| compound | space group | case | theory | remark | result |
|---|---|---|---|---|---|
| orthorhombic TaNb2 | #65 | - | SCAN+rVV10 | - | mean density of states in a window of roughly ±0.2 eV centred on EF 1.429 states/eV per atom |
| hexagonal CuSe2 | #194 | - | r2SCAN | - | mean density of states in a window of roughly ±0.2 eV centred on EF 0.504 states/eV per atom |
| Hf3TaMn4 | P4/mmm | (110) surface, 6.6 Å film | PBEsol | - | mean density of states in a window of roughly ±0.2 eV centred on EF 1.151 states/eV per atom; spin polarisation in the vicinity of the Fermi level -50.16 %; highest spin magnetic moment among all atomic sites 2.141 Bohr magnetons |
| monoclinic TiV4Cr | #12 | - | HSE06 | - | mean density of states in a window of roughly ±0.2 eV centred on EF 1.080 states/eV per atom |
| tetragonal YNi4Sn6(001) | #121 | 13.9 Å film | LDA | - | mean density of states in a window of roughly ±0.2 eV centred on EF 0.552 states/eV per atom |
| hexagonal Hf4AlC2Se(11-20) | #187 | 5.0 Å film | r²SCAN+SOC | - | mean density of states in a window of roughly ±0.2 eV centred on EF 0.583 states/eV per atom |
| CaInN | - | (100) surface slab, about 11 Å thick (on the ordered crystal's own axes) | HISS | - | mean density of states in a window of roughly ±0.2 eV centred on EF 0.107 states/eV per atom |
| tetragonal Zr4CoGa(101) | #124 | 4.1 Å film | vdW-DF-C09 | - | mean density of states in a window of roughly ±0.2 eV centred on EF 1.224 states/eV per atom |
| orthorhombic GeSiCSn(010) | #25 | 13.2 Å film | r2SCAN | - | mean density of states in a window of roughly ±0.2 eV centred on EF 0.193 states/eV per atom |
| monoclinic Al2Cu(010) | #11 | 7.0 Å film | r²SCAN+D4 | doubtful | mean density of states in a window of roughly ±0.2 eV centred on EF 0.289 states/eV per atom |
| orthorhombic Au2GaSn2(010) | #36 | 13.0 Å film | PBEsol | - | mean density of states in a window of roughly ±0.2 eV centred on EF 0.303 states/eV per atom |
| Ti6Bi2N | P-3m1 | (0001) surface, 19.2 Å film | r²SCAN+rVV10+SOC | - | mean density of states in a window of roughly ±0.2 eV centred on EF 1.071 states/eV per atom |
| rhombohedral LaFeSi2(11-20) | #166 | 3.9 Å film | r2SCAN | - | mean density of states in a window of roughly ±0.2 eV centred on EF 0.592 states/eV per atom; spin polarisation in the vicinity of the Fermi level -65.62 %; highest spin magnetic moment among all atomic sites 2.578 Bohr magnetons |
| Zr6PdSe2 | P-62m | - | r2SCAN | - | mean density of states in a window of roughly ±0.2 eV centred on EF 0.515 states/eV per atom |
| tetragonal W6Mo(101) | #139 | 9.4 Å film | r2SCAN | - | mean density of states in a window of roughly ±0.2 eV centred on EF 0.728 states/eV per atom |
| tetragonal LaPtAuSi2 | #129 | - | PBEsol | - | mean density of states in a window of roughly ±0.2 eV centred on EF 0.313 states/eV per atom; G_Hill 64.97 GPa; Hill Young's modulus EH 169.3 GPa; stiffness matrix element C11 230.6 GPa; stiffness matrix element C12 80.63 GPa; stiffness matrix element C13 110.3 GPa |
| monoclinic BaPd2SnSb(010) | #11 | 4.7 Å film | WC | - | mean density of states in a window of roughly ±0.2 eV centred on EF 0.812 states/eV per atom |
| Zr3Co2PdAl3 | P-62m | (10-10) surface, 12.0 Å film | PBEsol | - | mean density of states in a window of roughly ±0.2 eV centred on EF 0.794 states/eV per atom |
| tetragonal TiCoNiCu(110) | #99 | 6.3 Å film | PBEsol+SOC | - | mean density of states in a window of roughly ±0.2 eV centred on EF 0.880 states/eV per atom; highest spin magnetic moment among all atomic sites 0.577 Bohr magnetons; largest single-atom μ_orb (magnitude) 0.030 Bohr magnetons |
| hexagonal MgNi3(0001) | #194 | 8.2 Å film | HSE06 | - | mean density of states in a window of roughly ±0.2 eV centred on EF 0.254 states/eV per atom; spin polarisation in the vicinity of the Fermi level -6.28 %; highest spin magnetic moment among all atomic sites 0.998 Bohr magnetons |
| tetragonal NbMo(100) | #129 | 4.5 Å film | HSEsol | - | mean density of states in a window of roughly ±0.2 eV centred on EF 0.852 states/eV per atom |
| monoclinic Fe5Co4Ge | #12 | - | r2SCAN | doubtful: two programs disagree under PBEsol | mean density of states in a window of roughly ±0.2 eV centred on EF 0.292 states/eV per atom |
| orthorhombic Nb2WTiO8(010) | #65 | 10.3 Å film | r2SCAN | - | mean density of states in a window of roughly ±0.2 eV centred on EF 0.511 states/eV per atom |
| hexagonal Hf6GaSb2(10-10) | #189 | 19.4 Å film | PBEsol | - | mean density of states in a window of roughly ±0.2 eV centred on EF 0.719 states/eV per atom |
| orthorhombic MoSi2(001) | #62 | 16.7 Å film | LDA | - | mean density of states in a window of roughly ±0.2 eV centred on EF 0.194 states/eV per atom |
| Ti2RuAl3 | P63/mmc | (10-10) surface, 13.2 Å film | HISS+SOC | - | mean density of states in a window of roughly ±0.2 eV centred on EF 0.591 states/eV per atom |
| Pt6Ni2Al | - | (001) surface slab, about 8 Å thick (on the ordered crystal's own axes) | LDA | - | mean density of states in a window of roughly ±0.2 eV centred on EF 1.353 states/eV per atom; highest spin magnetic moment among all atomic sites 0.000 Bohr magnetons |
| cubic HfIrCuAl(110) | #216 | 4.4 Å film | vdW-DF-cx | - | mean density of states in a window of roughly ±0.2 eV centred on EF 1.012 states/eV per atom |
| cubic Y6Al2N(111) | #225 | 5.5 Å film | r2SCAN | - | mean density of states in a window of roughly ±0.2 eV centred on EF 1.215 states/eV per atom |
| tetragonal YSc2Ir3(101) | #123 | 12.3 Å film | r2SCAN | doubtful | mean density of states in a window of roughly ±0.2 eV centred on EF 0.456 states/eV per atom |
| Ti2CoGa3 | P63/mmc | (10-10) surface, 13.0 Å film | HSE06 | - | mean density of states in a window of roughly ±0.2 eV centred on EF 0.268 states/eV per atom; spin polarisation in the vicinity of the Fermi level 4.99 %; highest spin magnetic moment among all atomic sites 1.640 Bohr magnetons |
| orthorhombic Nb3WMo2 | #65 | - | r²SCAN+SOC | - | mean density of states in a window of roughly ±0.2 eV centred on EF 0.614 states/eV per atom |